Formula  Symmetry  Case  Method  Remark  Residual electrical resistivity [μΩ-cm]  Residual resistivity per unit defect concentration [μΩ cm per % of sites]
Cu  Fm-3m, cubic  nickel atoms randomly occupying copper lattice sites, 25.0 per 100 lattice sites, atoms at rest, averaged over directions  LDA + Kubo-Greenwood on PBEsol geometries  -  14.3  0.57
Ta  Im-3m, cubic  random distribution of interstitial fluorine, 3.0 per 100 lattice sites, atoms at rest, averaged over directions  r2SCAN + Kubo-Greenwood on PBEsol geometries  not checked against measurements  16.9  5.6
Mo  Im-3m, cubic  copper atoms randomly occupying molybdenum lattice sites, 12.0 per 100 lattice sites, atoms at rest, averaged over directions  PBEsol + Kubo-Greenwood  -  56.1  4.7
Rh  Fm-3m, cubic  bromine atoms randomly occupying rhodium lattice sites, 2.9 per 100 lattice sites, atoms at rest, averaged over directions  PBEsol + Kubo-Greenwood  -  12.0  4.2
Ir  Fm-3m, cubic  iodine atoms randomly occupying iridium lattice sites, 5.8 per 100 lattice sites, atoms at rest, averaged over directions  r2SCAN + Kubo-Greenwood on PBEsol geometries  -  30.6  5.3
Al3Sc  Pm-3m, cubic  rhenium atoms randomly occupying aluminum lattice sites, 2.9 per 100 lattice sites, or 4% of the Al sites, atoms at rest, averaged over directions  r2SCAN + Kubo-Greenwood on PBEsol geometries  -  70.7  25
CoSi2  Fm-3m, cubic  copper atoms randomly occupying cobalt lattice sites, 2.9 per 100 lattice sites, or 9% of the Co sites, atoms at rest, averaged over directions  LDA + Kubo-Greenwood on PBEsol geometries  the extrapolation to zero broadening is over 20% unsure  4.8  1.7
NiAl  Pm-3m, cubic  rhodium atoms randomly occupying nickel lattice sites, 11.8 per 100 lattice sites, or 24% of the Ni sites, atoms at rest, averaged over directions  PBEsol + Kubo-Greenwood  -  21.7  1.8